With HSE06 ΔSCF on r²SCAN+rVV10 geometries, we obtain for a surface F atom (bonded to 2 Ti; 1.1 Å below the surface's top heavy atom; one of 6 alike) of fluorinated anatase TiO2(101), with 5.2 terminal F and 5.2 bridging F per nm² (remark: its lab check passed, but had no case like this) a F 1s BE (vs. E_vac, one-point calibration to experiment) of 692.09 eV.
With B3LYP-D4/C-PCM, we obtain for the first intermediate in the aqueous cleavage of the Si-N bond of Si(NH2)2(OH)-NHSiH3 (a cluster model of silicon nitride) by HO2⁻ (keeping its O-O bond) (3 further explicit waters, etchant at 1 mol/L, associative path; at this point: adduct) a d(Si–N) for the bond to the leaving group of 1.748 Å.